Computed values

Calculations on L12 FeNi3 (Pm-3m) with DFT (r2SCAN) yield a mean vibrational wavenumber of the Fe sublattice of 216 1/cm and a mean vibrational wavenumber of the Ni sublattice of 211 1/cm.

Calculations on Ba3AlP3 (Cmce) with HSE06 + spin-orbit coupling yield an undoped Seebeck coefficient at 900 K of -241 uV/K.